First-principles data

r2SCAN+rVV10 predicts that LiCuGa2 (Fm-3m) has an ωp,mid/ωp,max (principal values) of 1, a flat-surface absorptance averaged over the solar spectrum of 25 %, a luminous transmittance in daylight (10 nm film) of 9 %, a LSPR quality factor −ε′/ε″ (λ = 633 nm) of 0.36, a reflectivity at 633 nm of 72 % and a polarised reflectance contrast ΔR at 633 nm of 0 points. r²SCAN gives LiBiF4 (I41/a) a modulus of elasticity in shear of 27 GPa and a Young's modulus of 72 GPa. r2SCAN+U predicts that BaSrCu12O8 (P3121) has a formation enthalpy of -0.98 eV/atom. r²SCAN predicts that copper thiophosphate (Cu3PS4) (I-42m) has a bulk modulus of 89 GPa.